First-principles data

compound; symmetry; system; functional; remark; result
rutile TiO2 with 2 Al for Ti and 1 O vacancy in 16 formula units; -; lowest arrangement found, (110) film clamped to the lattice of MoO2, space group P1, the ideal rutile cell's axes a ≤ b; LDA; "not checked against measurements; the rutile cell can't hold a distortion that may lower it; functionals disagree on whether it's polar; for one orientation of the dopants; the cell is polar, so this may be a frozen ferroelectric's response; undoped rutile TiO2 comes out much too soft; includes local shifts around the defects"; formal-charge ionic polarization 7.2 μC/cm2
gas-phase reaction AlH2(NEtMe) → AlH(NEtMe) + H; -; -; a collision-limit estimate on r²SCAN-D4//PBE0-D3(BJ); not checked against measurements; "log10 k∞ (s⁻¹), upper bound, 200 °C -21.1; log10 k∞ (s⁻¹), upper bound, 300 °C -14.6; log10 k∞ (s⁻¹), upper bound, 400 °C -10.0"
the reaction SiF3CH3* → SiF2CH3* + F* on Ni/Si-terminated NiSi(111); -; -; optB88-vdW//rev-vdW-DF2; the same calculation in rev-vdW-DF2 missed its lab check; "reaction barrier measured from the adsorbed reactant 0.89 eV; transition-state energy relative to the gas-phase reactant 0.49 eV"
gaseous ReMe4; -; name: tetramethylrhenium; B2GP-PLYP-D3(BJ)//ωB97X-D3(BJ); -; vertical IE 6.24 eV
Ru₂Si (ruthenium silicide); Pnma, orthorhombic; -; RPBE + defect scattering theory; not checked against measurements; "ρ0 per at.% excess Ru (dilute limit, Ru_Si antisites) 42.9 μΩ·cm; residual resistivity rise per at.% of Si above stoichiometry, dilute limit, excess Si replacing Ru on the 4c Wyckoff site with closest neighbor Si at 2.45 Å 51.8 μΩ·cm"
beta-gallium(III) oxide; -; vacancy-nitrogen pair (V_O–N_O), charge 0, spin 1/2, on the O site with 3 Ga at a mean 1.91 Å and the O site with 4 Ga at a mean 2.01 Å, about Cs symmetry, nucleus: O with 3 Ga at 1.84 to 1.95 Å, 1.85 Å from the atom with the most spin, mean of 2 alike; HSE06; this charge is never the stable one; "¹⁷O isotropic hyperfine coupling constant -51.5 MHz; ¹⁷O dipolar hyperfine coupling T (A∥ = a_iso + 2T) -10.2 MHz; ¹⁷O CQ 6.70 MHz; η_EFG 0.15; spin-up minus spin-down electron count in the atom's Voronoi cell 0.063 electrons; s contribution to the site's PAW-sphere spin magnetisation 0.006 electrons"
4H-SiC; P63mc; interstitial C next to interstitial H, 4H polytype, charge 0, Cs symmetry, atom: the defect's H, with 1 C as neighbours; r2SCAN; -; "highest single-atom vibrational wavenumber with all other atoms frozen 2824 cm⁻¹; Einstein wavenumber along the intermediate principal axis (all other atoms fixed) 1416 cm⁻¹; ν̃_E (softest axis, all other atoms fixed) 1140 cm⁻¹"
dehydrated a-SiO₂ (1.4 free OH nm⁻², strained and exposed Si); -; GeCl4 adsorbed, surface cell area 1.45 nm²; r²SCAN+rVV10; "one patch of a glass that a learned potential made; the slab has a lower form"; "change in the cell's dipole moment on adsorption (positive if its positive end points outward) 0.05 e Å; ZPE correction to the adsorption energy 0.02 eV; entropy of adsorption in the harmonic approximation at 250 °C and 1 bar -153 J/(mol K)"
bond cleavage in adsorbed MoOI yielding MoO* + I* on the Mo/Si termination of tetragonal MoSi₂(110); -; -; rev-vdW-DF2; "this method missed its lab check; the saddle has no imaginary mode on a rigid slab"; reaction barrier measured from the adsorbed reactant 1.46 eV
single Ru adatom on the Cu(100) surface whose outermost layer is one-quarter Cr; -; -; PBEsol; "the same calculation in r2SCAN+rVV10 missed its lab check on metal adatoms; a lower site may have been missed; functionals disagree on its spin; the added element's arrangement is assumed"; Eb of the adatom relative to the free atom (negative = bound) -5.753 eV
polar Pca2₁ phase of HfO₂ with 3.12 cat.% Ca and compensating vacancies on 1.56% of O sites; -; +2% biaxially strained (001) film, disorder represented by a single Hf₃₁CaO₆₃ SQS, concerted polarization flip via Pbcm as the oxygens pass between cations from one side of their plane to the other; HSE06 on r²SCAN+rVV10 geometries; not checked against measurements; ferroelectric switching barrier 202.5 meV per formula unit
gaseous CrCl4; -; name: chromium tetrachloride; CCSD(T)//ωB97X-D3(BJ); "not checked against measurements; a large triples correction"; "adiabatic ionisation energy 9.99 eV; vertical electron affinity 3.26 eV; adiabatic electron affinity 3.93 eV"
ZrTe; P-6m2; r2SCAN structure; PBEsol + Boltzmann transport with a constant relaxation time; "the same calculation in r2SCAN missed its lab check on Hall coefficients for a constant mean free path; its Fermi surface is small, so slight doping could change this greatly; a component's sign depends on the scattering that is assumed"; "weak-field ordinary Hall coefficient at 295 K with the magnetic field along the a axis 560 ×10⁻¹⁰ m³/C; low-field ordinary Hall coeff. (295 K, B ∥ c, n-type negative) 200 ×10⁻¹⁰ m³/C; direction-averaged initial slope dρ_H/dB of the ordinary Hall resistivity at 295 K (negative if electron-like) 440 ×10⁻¹⁰ m³/C"
gaseous SbCl2(OMe)⁻; -; doublet, anion of: dichloro(methoxo)antimony; ωB97X-D3(BJ); -; "E_ZPE 1.172 eV; ω_min (harmonic) 33 cm⁻¹; maximum harmonic vibrational wavenumber 3071 cm⁻¹"
the reaction CH3C(CH)OH* → CH2C(CH)OH* + H* on Ru(10-15); -; -; rev-vdW-DF2; this method missed its lab check; reaction barrier measured from the adsorbed reactant 0.52 eV
bond scission in adsorbed AlH(N(CH₃)₃) giving the adsorbates Al(N(CH₃)₃) and H on IrAl(110) with mixed Al/Ir termination; -; -; optB88-vdW//rev-vdW-DF2; "the same calculation in rev-vdW-DF2 missed its lab check; a bond is so stretched that an adsorbate may be little more than its pieces"; reaction barrier measured from the adsorbed reactant 0.10 eV
t-ZrO₂:Al (P42/nmc) with 6.25% Al on the cation sublattice and 1.56% charge-compensating V_O on the O sublattice; -; lattice-matched to the polar phase's (001) plane under +1% biaxial strain, own minimum-energy orientation, cation disorder from a single Zr₃₀Al₂O₆₃ SQS; HSE06 on r²SCAN+rVV10 geometries; "not checked against measurements; the tetragonal cell is distorted, and is tetragonal only on average"; "offset of the highest occupied level from that of the polar Pca2_1 film, aligned at the anions -0.11 eV; conduction band minimum relative to that of the polar Pca21 film (aligned at the anions) 0.08 eV"
monoclinic ZrO2; P21/c; interstitial N, charge -2, spin 1/2, about C1 symmetry, nucleus: Zr with 7 O at 2.10 to 2.44 Å and 1 N at 2.17 Å, 2.17 Å from the atom with the most spin; HSE06; "this charge is never the stable one; the isotropic part is numerically unsure by about 3 MHz; the isotropic part lacks core polarization"; "smallest-magnitude principal value of the ⁹¹Zr hyperfine tensor 4.03 MHz; ⁹¹Zr hyperfine interaction tensor eigenvalue of second-largest magnitude 8.41 MHz; largest-magnitude principal value of the ⁹¹Zr hyperfine tensor 9.20 MHz"
reaction Si2* → 2 Si* on Si-terminated PtSi(011) (axes b < a < c); -; -; optB88-vdW//rev-vdW-DF2; the same calculation in rev-vdW-DF2 missed its lab check; reaction barrier measured from the adsorbed reactant 0.59 eV
a single Mo adatom on Zn(0001); -; -; r²SCAN+rVV10; "this method missed its lab check on barriers; functionals disagree on its spin"; lowest hopping diffusion barrier 0.502 eV
a-Si₃N₄; -; one Ne atom; r²SCAN on r²SCAN+rVV10 geometries; "not checked against measurements; a learned potential made the glass"; energy of solution at the energetically preferred site (w.r.t. the free gas, negative means bound, median of 5 model cells) 0.28 eV
HF on GaN(0001) with 75% of top Ga sites capped by NH₂ and 25% by NH₃; -; coverage 0.95 per nm², reacted: split into F (on Ga) and H (on N), 1 F-H bond opened; ωB97M-V//r²SCAN+rVV10; "not checked against measurements; the slab has an unscreened polarization field; other products may be lower"; adsorption energy with surface reaction, referenced to the gas-phase molecule (exothermic negative) -1.32 eV
reaction MoBr₃(g) + e⁻ → MoBr₂⁺(g) + Br⁻(g) + e⁻; -; -; r²SCAN-D4//ωB97X-D3(BJ); not checked against measurements; thermochemical reaction threshold ΔE(0 K) 8.41 eV
bare (0001)-oriented cobalt surface; -; "C atom (in C8H10O2Ru; bonded to O and Ru, and to 3 Co of the surface; one of 2 alike) of the adsorbed product of the step Ru(dmbd)(CO)3 → Ru(dmbd)(CO)2* + CO* (dmbd = 2,3-dimethylbutadiene), adsorbate coverage of 1.19 per nm²"; PBEsol ΔSCF on r²SCAN+rVV10 geometries; "not checked against measurements; the product may have lower forms"; C 1s core-level shift (CLS), vacuum-referenced by adding the adsorbate-free surface's work function, from the C with bonded neighbors O and Ru in gaseous Ru(dmbd)(CO)₃ -2.40 eV
gas-phase dissociation tBuOH → CH3C(CH2)(CH3)OH + H; -; parent molecule: tert-butanol; B2GP-PLYP-D3(BJ)//ωB97X-D3(BJ); not checked against measurements; bond dissociation energy (BDE) at 0 K 4.26 eV
gaseous Mo(HCOO)(OH)Cl2; -; -; ωB97M-V//ωB97X-D3(BJ); -; ground-state spin multiplicity 3
clean C54-TiSi₂(001) surface; -; "reaction Hf(NMe2)4 → C8H23HfN4* + H* (by C-H scission; Hf(NMe2)4 = tetrakis(dimethylamido)hafnium) at a full inhibitor layer of butanethiol (bound by BuSH → C4H9S* + H*; 5.1 per nm²), less one molecule per cell,, surface cell area 1.57 nm²"; optB88-vdW//r²SCAN+rVV10; "not checked against measurements; an unconfirmed saddle; the slab has a lower form"; "apparent barrier (transition state vs. separated reactants) 1.20 eV; activation energy Ea referenced to the adsorbed state 2.11 eV; ΔE‡ shift of the TS level by the inhibitor (inhibited − uninhibited, best site on each) 3.50 eV"
gaseous AsH2(OMe); -; name: methoxyarsine; ωB97X-D3(BJ); -; "E_ZPE 1.589 eV; ω_min (harmonic) 177 cm⁻¹; maximum harmonic vibrational wavenumber 3131 cm⁻¹"
bare TiN(100); -; reaction H2 → H* + H* (on the surface's metal atoms), 1.16 nm² cell; r²SCAN+rVV10; -; "H-H separation in the transition state, bond broken in the reaction 1.40 angstrom; lower limit on the imaginary-mode wavenumber at the TS 864 cm⁻¹; zero-point vibrational energy (ZPVE) correction to the transition-state energy vs separated reactants -0.01 eV"
gas-phase reaction WCl6 + H2O → WCl5(OH) + HCl; -; -; transition-state theory on PBE0-D3(BJ); "not checked against measurements; the barrier from the reactants' complex may be much higher"; "log10 of the effective first-order rate constant in s⁻¹ for 100 Pa of coreactant at 200 °C -6.1; log10 of the effective first-order rate constant in s⁻¹ for 100 Pa of coreactant at 300 °C -4.4; log10 of the effective first-order rate constant in s⁻¹ for 100 Pa of coreactant at 400 °C -3.2"
the reaction cyclo[CH2CH2CH2CH2CH2CH]* → cyclo[CH2CH2CH2CH2CHCH]* + H* on W(110); -; -; RPBE//rev-vdW-DF2; -; reaction barrier measured from the adsorbed reactant 0.45 eV
indium nitride; -; tungsten dopant on an indium site, at chemical potentials of -1.09 eV (W) and 0 eV (In) with respect to the elemental reference phases; r²SCAN with HSE06 band edges + a hydrogenic model with r²SCAN's band mass; "an unsure finite-size correction; not checked against measurements"; "defect formation energy at the valence band maximum (q = +2) -2.87 eV; defect formation energy at the valence band maximum (q = +1) -2.21 eV; defect formation energy at the valence band maximum (q = 0) -1.54 eV"